DFT results

We ran GGA-PBEsol on rhombohedral KCoS₂ (space group R3m, no. 160) and found that its volume is 17.7 Å3/atom.
We ran WC on orthorhombic LaCu₂Si₂ (space group Fmmm, no. 69) and found that its density of states N(E) averaged over approximately EF ± 0.4 eV is 0.292 states/eV per atom.